DFT results

HfTaPt10 (space group C2/m) by r2SCAN+rVV10 -> N(E) within ~0.4 eV of EF 0.703 states/eV per atom
FeCo2Ni5 (space group P2/m) by mBEEF -> N(E) within ~0.4 eV of EF 0.811 states/eV per atom, spin polarization P close to the Fermi level -65.46 %, max. atomic spin moment ms 3.016 Bohr magnetons
Hf2TiS3Se2Te (space group Cm) by TM -> N(E) within ~0.4 eV of EF 0.295 states/eV per atom
Cd3AlB8 (space group P6/mmm) by PBEsol -> N(E) within ~0.4 eV of EF 0.195 states/eV per atom
VRh3 (space group R-3m) by HISS -> N(E) within ~0.4 eV of EF 0.390 states/eV per atom
AlSn3Cu2 (space group Fmm2) by optB86b-vdW -> N(E) within ~0.4 eV of EF 0.386 states/eV per atom, formation energy referenced to the I4/mcm phases of Al2Cu and Sn2Cu 59.59 meV atom⁻¹
IrC2 (space group Immm) by MS-B86bl -> N(E) within ~0.4 eV of EF 0.341 states/eV per atom
YZr3Al8 (space group R3m) by HSE06 -> N(E) within ~0.4 eV of EF 0.305 states/eV per atom